Calculated properties

a freestanding nanosheet of polar Pmn2_1-phase HfO2 with (011) faces and 2 cation layers (indexed using lattice constants 3.4 × 5.1 × 3.8 Å, uncoated, each face named for its polarity prior to relaxation) was studied in r²SCAN+rVV10 (remark: not checked against measurements; the film left that phase as it relaxed, and what it became depends on the search), where its ⟨q_Bader⟩ of cations in cation layer 1 (numbered from the surface that P points to) equals 2.63 e and its ⟨q_Bader⟩ of cations in cation layer 2 (numbered from the surface that P points to) equals 2.63 e.
Within r²SCAN with half a core hole, an O atom (of a hydroxyl; neighbours Ga at 1.92 Å (which has 4 O), In at 2.21 Å (6 O), Zn at 2.29 Å (5 O); H at 0.982 Å; 0.98 Å from the defect) at interstitial H (charge +1; as a hydroxyl; nearest metals Zn at 2.2 Å, Ga at 2.3 Å, In at 2.4 Å, In at 2.6 Å and Zn at 2.7 Å) in amorphous InGaZnO4 (remark: such values missed their lab check; a learned potential made the glass) is found to have a chemical shift of the O K absorption edge onset vs. the same atom with the defect absent of 2.28 eV and an O K-edge XANES centroid shift (same atom, with defect minus without) of 1.27 eV.
an unsupported (001) nanosheet comprising 6 cationic layers of m-ZrO2 (P21/c) (with 1 adsorbed H2O per face in a 27 Å² surface unit cell) was studied in one-shot HSE06 on r²SCAN+rVV10 orbitals and geometries (remark: not checked against measurements; sensitive to the arrangement of H; the k-mesh can miss a band edge), where its electron affinity measured from the bulk EC to the mean of the two surface vacuum levels equals 2.49 eV.
Within TASK, a Si dangling bond (backed by three Si) near the interface of HfSiO4 on Si(001) (0.6 Å into the Si from interface 2, the lower (001) face of Si against HfSiO4) (remark: one site in one model; one charge is only metastable; the same calculation in HSE06 failed its lab check) is found to have a (+1/0) charge transition level above the Si VBM of -0.28 eV.
Within harmonic transition-state theory on optB88-vdW//rev-vdW-DF2, Al(CH3CH(CH2)CH3)2* + IrCl(CO)3* → Al(CH3CH(CH2)CH3)2Cl* + Ir(CO)3* on the Al/Ir-terminated IrAl(110) surface (remark: the same calculation in rev-vdW-DF2 missed its lab check on barriers; an adsorbate has partly split; only an estimate, as no saddle converged) is found to have a log10 of the reverse rate constant in s⁻¹ at 300 °C, per site at unit coverages of 6.2.
A vacancy of N in beta-Si3N4 in P63/m (charge -2, spin 1/2, on the N site with 3 Si at a mean 1.74 Å, about Cs symmetry, nucleus: Si with 3 N at 1.79 to 1.82 Å and 1 Si at 2.47 Å, 2.47 Å from the atom with the most spin, mean of 2 alike) was studied in r²SCAN on HSE06 geometries, where its Voronoi atomic spin population ρ equals 0.182 electrons.
Si(OEt)4 adsorbed on bare C54-TiSi2(001) (0.64 intact molecules per nm²) was studied in r²SCAN+rVV10 (remark: the thin slab distorts; the surface is metastable, as it has a lower form), where its shortest Si–Si adsorbate–surface bond equals 2.44 Å, its shortest bond from adsorbate O to surface Ti equals 2.01 Å, its maximum adsorption-induced Si–O bond length change equals 0.271 Å, its maximum adsorption-induced C–O bond length change equals -0.029 Å and its maximum adsorption-induced C–H bond length change equals 0.016 Å.
the gas-phase dissociation AlMe(vinyl)⁺ → AlMe + C2H3⁺ was studied in ωB97M-V//ωB97X-D3(BJ) (remark: not checked against measurements), where its reaction energy for dissociation at 0 K equals 4.52 eV.
Within LAK on r²SCAN geometries, an In atom (bonded to 5 O; 2.12 Å from the defect) at an O vacancy (charge 0; the missing O was bonded to 4 In; nearest metals In at 1.9 Å, In at 2.1 Å, In at 2.2 Å, In at 2.4 Å and Zn at 3.5 Å) in non-crystalline In-Zn oxide of metal composition In:Zn = 1:1 (remark: such values missed their lab check, which had only other elements; a learned potential made the glass; it may ionize in a larger cell) is found to have a quadrupole coupling constant C_Q of ¹¹⁵In of -254 MHz.
Within transition-state theory on HSE06-D3(BJ)//r²SCAN+rVV10, the reaction H(g) + Cl* → HCl(g) (abstraction by a radical) at a surface Si atom on chlorine-passivated silicon (001) 2×1 surface at −3.0% strain parallel to the surface (periodic surface cell, 2.22 nm²) (remark: r2SCAN+rVV10 missed its lab check on barriers) is found to have a base-10 logarithm of the per-site rate (s⁻¹, per free site) of barrier crossing from the gas at 1 Torr and 400 °C of 3.3, a base-10 logarithm of the per-site rate (s⁻¹, per free site) of barrier crossing from the gas at 1 Torr and 600 °C of 4.0, a base-10 logarithm of the per-site rate (s⁻¹, per free site) of barrier crossing from the gas at 1 Torr and 800 °C of 4.4 and a base-10 logarithm of the per-site rate (s⁻¹, per free site) of barrier crossing from the gas at 1 Torr and 1000 °C of 4.7.
Within ωB97M-V//PBE0-D3(BJ), the gas-phase reaction ZrCl3(OPh) → ZrCl3 + OPh (remark: not checked against measurements) is found to have a bond dissociation enthalpy (BDE) at 298 K of 407.4 kJ mol⁻¹, a Gibbs free energy of reaction at 298 K and 1 bar of 360 kJ mol⁻¹, a Gibbs free energy of reaction at 500 K and 1 bar of 325 kJ mol⁻¹ and a Gibbs free energy of reaction at 700 K and 1 bar of 290 kJ mol⁻¹.
Within HSE06-D3(BJ) on r²SCAN+rVV10 geometries, atomic helium (one atom) on a pristine freestanding monolayer h-BN nanosheet (physisorbed) is found to have a theoretical HOMO–LUMO gap at the Γ point in a periodic sheet of 72 atoms of 5.66 eV.